DFT results

1. ordered GeSe$_{0.5}$S$_{0.5}$ in P2$_{1}$/m, No. 11: r²SCAN with spin-orbit coupling inversion energy by r2SCAN (negative if inverted) -0.27 eV
2. PbHgO$_{3}$ in P6$_{3}$/mmc, No. 194: r²SCAN with spin-orbit coupling inversion energy by r2SCAN (negative if inverted) -0.64 eV
3. ordered Hg$_{0.5}$Cd$_{0.5}$Te in F$\bar{4}$3m, No. 216: r²SCAN with spin-orbit coupling inversion energy by r2SCAN (negative if inverted) -0.04 eV
4. AuSe in P2$_{1}$/c, No. 14: r²SCAN with spin-orbit coupling inversion energy by r2SCAN (negative if inverted) 0.07 eV
5. PbPo in Fm$\bar{3}$m, No. 225: r²SCAN with spin-orbit coupling inversion energy by r2SCAN (negative if inverted) -0.46 eV
6. FePdP6 in C2/m: r²SCAN with spin-orbit coupling inversion energy by r2SCAN (negative if inverted) -0.53 eV